r²SCAN+D4 run on In2NP, (100)-oriented slab, ~8 Å thick, indexed on the ordered crystal's axes, outermost P replaced by As finished: E_vac − E_VBM = 5.41 eV
GGA-PBE run on MgHf2O5 (Cmcm), (001) surface, 5.2 Å film finished: E_vac − E_VBM = 5.49 eV
SCAN run on PbSnTe2 (lead tin telluride) (P4/mmm), (110) surface, thickness t = 9.6 Å finished: E_vac − E_VBM = 4.20 eV
GGA-PBEsol run on In5AlTe6 (indium aluminum telluride), two-dimensional (2D) nanosheet (remark: doubtful) finished: E_vac − E_VBM = 5.39 eV
PBE+D3(BJ) run on In2GaSe2S (Cm), two-dimensional (2D) nanosheet, 1 ML finished: E_vac − E_VBM = 6.04 eV
HSE06@PBE run on 3C-SiC(110) surface, H-passivated thin film, t = 9.2 Å finished: E_vac − E_VBM = 5.68 eV
GGA-PBEsol run on NiWO4 (nickel tungsten oxide) (P2/c), (001) surface, thickness t = 7.3 Å (remark: not the ground state) finished: E_vac − E_VBM = 6.26 eV
optB88-vdW run on Nb2O5 (niobium oxide) (P2_1/m), two-dimensional (2D) nanosheet, 1 ML finished: E_vac − E_VBM = 9.62 eV [measured: Nb2O5 (phase not stated): ionisation energy 7.79 eV]